DFT results

compound	symmetry	system	method	remark	result
ScHCl	R$\bar{3}$m	after r2SCAN structural relaxation	PBEsol	without dispersion, so weakly bound layers or chains may lie too far apart	a-axis ρ₀λ figure of merit in the constant-mean-free-path approximation 42.0 ×10⁻¹⁶ Ω m²; ρ₀λ product along c (constant mean free path approximation) 7560 ×10⁻¹⁶ Ω m²; product of bulk resistivity and electron mean free path ρ$_{0λ}$ (constant λ, conductivity averaged over directions) 62.8 ×10⁻¹⁶ Ω m²
AlB2-type ZrB2	P6/mmm	r2SCAN structure	LAK	-	a-axis ρ₀λ figure of merit in the constant-mean-free-path approximation 21.8 ×10⁻¹⁶ Ω m²; ρ₀λ product along c (constant mean free path approximation) 23.8 ×10⁻¹⁶ Ω m²; product of bulk resistivity and electron mean free path ρ$_{0λ}$ (constant λ, conductivity averaged over directions) 22.5 ×10⁻¹⁶ Ω m²
SrRh$_{2}$Ge$_{2}$	I4/mmm	after r2SCAN structural relaxation	PBEsol	-	a-axis ρ₀λ figure of merit in the constant-mean-free-path approximation 23.9 ×10⁻¹⁶ Ω m²; ρ₀λ product along c (constant mean free path approximation) 16.3 ×10⁻¹⁶ Ω m²; product of bulk resistivity and electron mean free path ρ$_{0λ}$ (constant λ, conductivity averaged over directions) 20.7 ×10⁻¹⁶ Ω m²
CsRu2As2	I4/mmm	r2SCAN structure	r²SCAN	-	a-axis ρ₀λ figure of merit in the constant-mean-free-path approximation 16.1 ×10⁻¹⁶ Ω m²; ρ₀λ product along c (constant mean free path approximation) 70.5 ×10⁻¹⁶ Ω m²; product of bulk resistivity and electron mean free path ρ$_{0λ}$ (constant λ, conductivity averaged over directions) 21.7 ×10⁻¹⁶ Ω m²
BaTaSe$_{3}$	P6$_{3}$/mmc	after r2SCAN structural relaxation	HSE06	without dispersion, so weakly bound layers or chains may lie too far apart	a-axis ρ₀λ figure of merit in the constant-mean-free-path approximation 114 ×10⁻¹⁶ Ω m²; ρ₀λ product along c (constant mean free path approximation) 28.3 ×10⁻¹⁶ Ω m²; product of bulk resistivity and electron mean free path ρ$_{0λ}$ (constant λ, conductivity averaged over directions) 56.7 ×10⁻¹⁶ Ω m²
ZrAu$_{4}$	Pnma	after r2SCAN structural relaxation, unit cell with b < a < c	PBEsol	-	a-axis ρ₀λ figure of merit in the constant-mean-free-path approximation 23.5 ×10⁻¹⁶ Ω m²; ρλ along the b axis at constant λ 16.2 ×10⁻¹⁶ Ω m²; ρ₀λ product along c (constant mean free path approximation) 26.3 ×10⁻¹⁶ Ω m²; product of bulk resistivity and electron mean free path ρ$_{0λ}$ (constant λ, conductivity averaged over directions) 21.1 ×10⁻¹⁶ Ω m²
Li$_{2}$PtGa	F$\bar{4}$3m	after r2SCAN structural relaxation	r²SCAN + spin-orbit coupling	-	resistivity–mean free path product, constant-λ approximation 8.96 ×10⁻¹⁶ Ω m²
ScAgSn	P$\bar{6}$2m	after r2SCAN structural relaxation	HSE06	-	a-axis ρ₀λ figure of merit in the constant-mean-free-path approximation 101 ×10⁻¹⁶ Ω m²; ρ₀λ product along c (constant mean free path approximation) 47.8 ×10⁻¹⁶ Ω m²; product of bulk resistivity and electron mean free path ρ$_{0λ}$ (constant λ, conductivity averaged over directions) 73.7 ×10⁻¹⁶ Ω m²